DFT results

At the r2SCAN+rVV10 level, CsZnInCl4 in No. 11 shows a bandgap pressure coefficient αP of -134 meV/GPa, a calculated volume deformation potential of the band gap aV of 2.26 eV, a calculated direct-gap volume deformation potential aV of 2.44 eV and a bulk modulus B of 16.9 GPa.
At the r2SCAN+rVV10 level, YInGeS4 in No. 4 shows a bandgap pressure coefficient αP of -130 meV/GPa, a calculated volume deformation potential of the band gap aV of 3.54 eV, a calculated direct-gap volume deformation potential aV of 2.70 eV and a bulk modulus B of 27.2 GPa.
At the DFT (r2SCAN) level, Cs2Cu3SnF12 in No. 166 shows a bandgap pressure coefficient αP of -7.5 meV/GPa, a calculated volume deformation potential of the band gap aV of 0.29 eV, a calculated direct-gap volume deformation potential aV of 0.22 eV, a d ln M/d ln V of -0.04 and a bulk modulus B of 38.7 GPa.
According to r2SCAN+rVV10, C10H23NOZn in P-1 has a bandgap pressure coefficient αP of 232 meV/GPa, a calculated volume deformation potential of the band gap aV of -2.37 eV, a calculated direct-gap volume deformation potential aV of -2.37 eV and a bulk modulus B of 10.2 GPa.
At the DFT (r2SCAN) level, Ca3Fe4P4 in No. 217 shows a bandgap pressure coefficient αP of 18.6 meV/GPa, a calculated volume deformation potential of the band gap aV of -1.36 eV, a calculated direct-gap volume deformation potential aV of -0.59 eV, a d ln M/d ln V of 1.60 and a bulk modulus B of 72.7 GPa.
At the r2SCAN+rVV10 level, SbS2 in No. 12 shows a bandgap pressure coefficient αP of -118 meV/GPa, a calculated volume deformation potential of the band gap aV of 3.82 eV, a calculated direct-gap volume deformation potential aV of 3.80 eV and a bulk modulus B of 32.3 GPa.
At the r2SCAN+U level, Ca2BiMnO6 in P21/m shows a bandgap pressure coefficient αP of -36.5 meV/GPa, a calculated volume deformation potential of the band gap aV of 4.74 eV, a calculated direct-gap volume deformation potential aV of 4.18 eV, a d ln M/d ln V of 0.29 and a bulk modulus B of 130 GPa.
According to DFT (r2SCAN), La2NCl3 in No. 72 has a bandgap pressure coefficient αP of -97.0 meV/GPa, a calculated volume deformation potential of the band gap aV of 4.43 eV, a calculated direct-gap volume deformation potential aV of 4.43 eV and a bulk modulus B of 45.6 GPa.
According to r2SCAN+U, CoFeF4 in No. 14 has a bandgap pressure coefficient αP of -6.5 meV/GPa, a calculated volume deformation potential of the band gap aV of 0.73 eV, a calculated direct-gap volume deformation potential aV of 0.65 eV, a d ln M/d ln V of 0.06 and a bulk modulus B of 112 GPa.
At the r2SCAN+rVV10 level, C7H14Ag2N4S2 in P-1 shows a bandgap pressure coefficient αP of 64.6 meV/GPa, a calculated volume deformation potential of the band gap aV of -0.99 eV, a calculated direct-gap volume deformation potential aV of -0.47 eV and a bulk modulus B of 15.3 GPa.
According to DFT (r2SCAN), SrNbO2N in No. 46 has a bandgap pressure coefficient αP of 10.1 meV/GPa, a calculated volume deformation potential of the band gap aV of -1.69 eV, a calculated direct-gap volume deformation potential aV of -2.19 eV and a bulk modulus B of 167 GPa.
According to DFT (r2SCAN), Tl4Si5O12 in No. 15 has a bandgap pressure coefficient αP of 7.8 meV/GPa, a calculated volume deformation potential of the band gap aV of -0.19 eV, a calculated direct-gap volume deformation potential aV of -0.45 eV and a bulk modulus B of 24.0 GPa.
At the DFT (r2SCAN) level, BaYGe4N7 in P63mc shows a bandgap pressure coefficient αP of 47.0 meV/GPa, a calculated volume deformation potential of the band gap aV of -7.39 eV, a calculated direct-gap volume deformation potential aV of -7.39 eV and a bulk modulus B of 157 GPa.
At the r2SCAN+U level, SrCa3Mn4O12 in Pm shows a bandgap pressure coefficient αP of 22.9 meV/GPa, a calculated volume deformation potential of the band gap aV of -4.38 eV, a d ln M/d ln V of 0.53 and a bulk modulus B of 191 GPa.
At the r2SCAN+U level, LiCoInF6 in P42nm shows a bandgap pressure coefficient αP of 7.2 meV/GPa, a calculated volume deformation potential of the band gap aV of -0.56 eV, a calculated direct-gap volume deformation potential aV of -0.56 eV, a d ln M/d ln V of -0.01 and a bulk modulus B of 76.7 GPa.
At the DFT (r2SCAN) level, BaWTeO5F2 in No. 14 shows a bandgap pressure coefficient αP of -65.6 meV/GPa, a calculated volume deformation potential of the band gap aV of 2.66 eV, a calculated direct-gap volume deformation potential aV of 2.66 eV and a bulk modulus B of 40.6 GPa.
At the r2SCAN+rVV10 level, LiH4IO6·H2O in P-1 shows a bandgap pressure coefficient αP of 10.0 meV/GPa, a calculated volume deformation potential of the band gap aV of -0.34 eV, a calculated direct-gap volume deformation potential aV of -0.34 eV and a bulk modulus B of 33.8 GPa.
At the DFT (r2SCAN) level, SrTeO4 in No. 88 shows a bandgap pressure coefficient αP of 19.9 meV/GPa, a calculated volume deformation potential of the band gap aV of -1.46 eV, a calculated direct-gap volume deformation potential aV of -1.46 eV and a bulk modulus B of 73.3 GPa.
At the r2SCAN+U level, SrFeP2O7 in No. 14 shows a bandgap pressure coefficient αP of -6.8 meV/GPa, a calculated volume deformation potential of the band gap aV of 0.46 eV, a calculated direct-gap volume deformation potential aV of 0.22 eV, a d ln M/d ln V of 0.00 and a bulk modulus B of 68.2 GPa.
According to r2SCAN+U, Mn3Cr2Si3O12 garnet has a bandgap pressure coefficient αP of 6.8 meV/GPa, a calculated volume deformation potential of the band gap aV of -1.15 eV, a calculated direct-gap volume deformation potential aV of -1.19 eV, a d ln M/d ln V of 0.03 and a bulk modulus B of 169 GPa.
According to r2SCAN+rVV10, C16H30N2O4 in No. 5 has a bandgap pressure coefficient αP of 268 meV/GPa, a calculated volume deformation potential of the band gap aV of -2.82 eV, a calculated direct-gap volume deformation potential aV of -2.82 eV and a bulk modulus B of 10.5 GPa.
According to r2SCAN+rVV10, CaIn2Te4 in No. 97 has a bandgap pressure coefficient αP of -29.4 meV/GPa, a calculated volume deformation potential of the band gap aV of 0.84 eV, a calculated direct-gap volume deformation potential aV of 0.18 eV and a bulk modulus B of 28.7 GPa.
At the DFT (r2SCAN) level, BaLa2MnS5 in No. 140 shows a bandgap pressure coefficient αP of -43.2 meV/GPa, a calculated volume deformation potential of the band gap aV of 2.55 eV, a calculated direct-gap volume deformation potential aV of 1.75 eV, a d ln M/d ln V of 0.09 and a bulk modulus B of 59.1 GPa.
At the r2SCAN+U level, Sr2BiNiO6 in No. 87 shows a bandgap pressure coefficient αP of -26.9 meV/GPa, a calculated volume deformation potential of the band gap aV of 3.50 eV, a calculated direct-gap volume deformation potential aV of -1.23 eV, a d ln M/d ln V of 1.50 and a bulk modulus B of 130 GPa.
At the r2SCAN+rVV10 level, In2SiS3 in P-1 shows a bandgap pressure coefficient αP of -162 meV/GPa, a calculated volume deformation potential of the band gap aV of 2.92 eV, a calculated direct-gap volume deformation potential aV of 2.24 eV and a bulk modulus B of 18.0 GPa.
At the r2SCAN+rVV10 level, GaSe2 in No. 2 shows a bandgap pressure coefficient αP of 85.9 meV/GPa, a calculated volume deformation potential of the band gap aV of -1.46 eV, a calculated direct-gap volume deformation potential aV of -1.90 eV and a bulk modulus B of 17.0 GPa.
According to r2SCAN+U, BaMnTeO6 in No. 149 has a bandgap pressure coefficient αP of 32.5 meV/GPa, a calculated volume deformation potential of the band gap aV of -3.19 eV, a calculated direct-gap volume deformation potential aV of -3.34 eV, a d ln M/d ln V of 0.32 and a bulk modulus B of 98.3 GPa.
According to DFT (r2SCAN), Tb(SO4)F·H2O in P21/c (remark: 4f levels left out) has a bandgap pressure coefficient αP of 56.2 meV/GPa, a calculated volume deformation potential of the band gap aV of -3.52 eV, a calculated direct-gap volume deformation potential aV of -3.52 eV and a bulk modulus B of 62.7 GPa.
At the DFT (r2SCAN) level, CsV2SbO8 in P21/c shows a bandgap pressure coefficient αP of 15.3 meV/GPa, a calculated volume deformation potential of the band gap aV of -0.33 eV, a calculated direct-gap volume deformation potential aV of -1.04 eV and a bulk modulus B of 21.4 GPa.
At the r2SCAN+rVV10 level, C12H12CdI2N2 in C2/c shows a bandgap pressure coefficient αP of -0.3 meV/GPa, a calculated volume deformation potential of the band gap aV of 0.00 eV, a calculated direct-gap volume deformation potential aV of -0.23 eV and a bulk modulus B of 11.6 GPa.
According to DFT (r2SCAN), Na5GaGe2 in No. 11 has a bandgap pressure coefficient αP of 106 meV/GPa, a calculated volume deformation potential of the band gap aV of -2.26 eV, a calculated direct-gap volume deformation potential aV of -0.03 eV and a bulk modulus B of 21.4 GPa.
At the r2SCAN+U level, Na3Li3Fe2F12 in No. 230 shows a bandgap pressure coefficient αP of -0.2 meV/GPa, a calculated volume deformation potential of the band gap aV of 0.01 eV, a calculated direct-gap volume deformation potential aV of 0.01 eV, a d ln M/d ln V of 0.00 and a bulk modulus B of 48.2 GPa.